Calculations on perovskite BaTiO3 with 2 substitutional Nb_Ti and 1 V_Ba in 8 formula units (lowest-energy config. found, zero-stress cell, s.g. Cm, pc axes a ≤ b ≤ c, monodomain, const. strain, 0 K) with GGA-PBEsol (remark: the same calculation in r2SCAN+rVV10 missed its lab check; the cell is polar, so this may be a frozen ferroelectric's response) yield an orientationally averaged static dielectric constant of 88.5, a static dielectric constant along a of 78.3, a static dielectric constant along b of 78.3 and a static dielectric tensor component ε_cc of 109.
Calculations on t-phase ZrO2 (space group P42/nmc) with 25 cation% Ce (zero pressure, one Zr24Ce8O64 SQS) with GGA-PBEsol (remark: the same calculation in r2SCAN+rVV10 missed its lab check) yield an average clamped static dielectric constant of 45.6, a lowest eigenvalue of the clamped static dielectric tensor of 25.9, a second-largest principal static permittivity at constant strain of 51.8 and a highest principal static k value at fixed strain of 59.2.
Calculations on monoclinic (P21/c) Hf0.5Zr0.5O2 with Y on 6.25% of the cation sites and compensating vacancies on 1.56% of the O sites (stress-free, one quasi-random Hf15Zr15Y2O63 cell) with r2SCAN+rVV10 yield an average clamped static dielectric constant of 18.1, a lowest eigenvalue of the clamped static dielectric tensor of 15.4, a second-largest principal static permittivity at constant strain of 18.7 and a highest principal static k value at fixed strain of 20.2.
With r²SCAN, we obtain for ZrO2:Ge (6.25 cat%) in the monoclinic P21/c phase (zero pressure, one Zr30Ge2O64 SQS) an average clamped static dielectric constant of 20.3, a lowest eigenvalue of the clamped static dielectric tensor of 17.4, a second-largest principal static permittivity at constant strain of 20.8 and a highest principal static k value at fixed strain of 22.7.
With GGA-PBEsol, we obtain for polar orthorhombic HfO2 (space group 29) with a cation-site Si fraction of 6.25% ((111) film, ε_xx = ε_yy = +1%, single SQS cell (Hf30Si2O64)) (remark: not checked against measurements) an average clamped static dielectric constant of 26.4, an out-of-plane static dielectric constant at fixed strain of 26.8, an average high-frequency dielectric constant ε_∞ of 5.03, a static dielectric tensor component ε_11 at fixed strain, with 1 along the long axis a of 20.3, a static dielectric constant along b at fixed strain of 30.2 and a polar-axis (c) static dielectric constant, strain-clamped of 28.8.
With r²SCAN, we obtain for tetragonal (P42/nmc) HfO2 with Y on 6.25% of the cation sites and compensating vacancies on 1.56% of the O sites, with the dopants filling adjacent cation planes in turn, normal to the polar phase's c axis (stress-free, Hf30Y2O63 cell) (remark: the same calculation in r2SCAN+rVV10 missed its lab check; the tetragonal cell is distorted, and is tetragonal only on average; the cell is held, and may deform if free) an average clamped static dielectric constant of 53.9, a lowest eigenvalue of the clamped static dielectric tensor of 20.3, a second-largest principal static permittivity at constant strain of 36.0 and a highest principal static k value at fixed strain of 105.3.
With LDA, we obtain for vacancy-compensated Lu-doped ZrO2 (monoclinic, P21/c) with 12.5% Lu on cation sites and 3.12% vacancies on O sites (zero pressure, one Zr28Lu4O62 SQS) an average clamped static dielectric constant of 18.4, a lowest eigenvalue of the clamped static dielectric tensor of 15.7, a second-largest principal static permittivity at constant strain of 19.4 and a highest principal static k value at fixed strain of 20.2.
Calculations on vacancy-compensated Gd-doped HfO2 (monoclinic, P21/c) with 6.25% Gd on cation sites and 1.56% vacancies on O sites (Hf30Gd2O63 SQS supercell, one configuration, matched to the polar phase's (111) plane at -2% biaxial strain, own lowest-energy orientation) with GGA-PBEsol (remark: not checked against measurements; the monoclinic phase is strongly distorted) yield an average clamped static dielectric constant of 22.2, a static permittivity normal to the film at fixed strain, with its long axis at about 55° to the film's normal, its twofold axis at about 55° to the film's normal and the normal within its acute angle of 22.7, an average high-frequency dielectric constant ε_∞ of 4.92, a lowest eigenvalue of the clamped static dielectric tensor of 17.4, a second-largest principal static permittivity at constant strain of 21.6 and a highest principal static k value at fixed strain of 27.7.
With r²SCAN, we obtain for ZrO2, tetragonal, S.G. P42/nmc, N on 6.25% of anion sites, compensating O vacancies on 3.12% of O sites (Zr32O58N4 periodic cell, no epitaxial constraint, relaxed lattice) (remark: the same calculation in r2SCAN+rVV10 missed its lab check) an average clamped static dielectric constant of 49.3, a lowest eigenvalue of the clamped static dielectric tensor of 21.4, a second-largest principal static permittivity at constant strain of 56.2 and a highest principal static k value at fixed strain of 70.4.
Calculations on Al-doped polar orthorhombic (Pca2_1) ZrO2 with Al on 6.25% of cation sites, compensating vacancies on 1.56% and uncompensated vacancies on 1.56% of the O sites (zero pressure, one Zr30Al2O62 SQS) with GGA-PBEsol (remark: not checked against measurements) yield an average clamped static dielectric constant of 28.4, an average high-frequency dielectric constant ε_∞ of 5.70, a static dielectric tensor component ε_11 at fixed strain, with 1 along the long axis a of 22.9, a static dielectric constant along b at fixed strain of 29.1 and a polar-axis (c) static dielectric constant, strain-clamped of 33.2.
Calculations on tetragonal P42/nmc HfO2 with Fe substituting 6.25% of the cation sites and charge-compensating vacancies on 1.56% of the O sites (zero pressure, one Hf30Fe2O63 SQS) with r²SCAN (remark: the same calculation in r2SCAN+rVV10 missed its lab check; the tetragonal cell is distorted, and is tetragonal only on average) yield an average clamped static dielectric constant of 31.6, a lowest eigenvalue of the clamped static dielectric tensor of 19.7, a second-largest principal static permittivity at constant strain of 30.2 and a highest principal static k value at fixed strain of 44.9.
Calculations on vacancy-compensated La-doped HfO2 (monoclinic, P21/c) with 6.25% La on cation sites and 1.56% vacancies on O sites (zero pressure, one Hf30La2O63 SQS) with r2SCAN+rVV10 yield an average clamped static dielectric constant of 18.1, a lowest eigenvalue of the clamped static dielectric tensor of 15.1, a second-largest principal static permittivity at constant strain of 19.0 and a highest principal static k value at fixed strain of 20.1.